When the Ir(acac)(CO)₂/H₂O₂ thermal ALD process for Ir on Ir(111) (doses: 10 Pa for 2 s then 100 Pa for 10 s, with 5 s purges, acac: acetylacetonate) is calculated with a mean-field microkinetic model on rev-vdW-DF2 (worse than guessing on published processes) (remark: this model missed its lab check; the model has no sink for the precursor's carbon, so any that stays limits growth; rests on which adsorbates are assumed to crowd each other; the precursor may go on decomposing, so the real window may end far lower; the film may be impure), the onset temperature of the ALD window in a scan from 50 to 400 °C is 200 °C.

We ran a mean-field microkinetic model on r²SCAN+rVV10//rev-vdW-DF2 (worse than guessing on published processes) on the three-step Rh(EtCp)(chd)/O₂/CH₃OH thermal ALD process for Rh on Rh(111) (doses: 10 Pa for 2 s then 100 Pa for 10 s then 100 Pa for 10 s, with 5 s purges, chd: 1,3-cyclohexadiene) (remark: this model missed its lab check; the model has no sink for the precursor's carbon, so any that stays limits growth; the slab's lower magnetic state isn't used) and found that its onset temperature of the ALD window in a scan from 50 to 400 °C is 225 °C.

When Ru thermal ALD process [RuCl₂(CO)₃]2/HI/H₂ on Ru(0001) (doses: 10 Pa for 2 s then 100 Pa for 10 s then 100 Pa for 10 s, with 5 s purges) is calculated with a mean-field microkinetic model on RPBE//rev-vdW-DF2 (worse than guessing on published processes) (remark: this model missed its lab check; the model has no sink for the precursor's carbon, so any that stays limits growth), the onset temperature of the ALD window in a scan from 50 to 400 °C is 75 °C.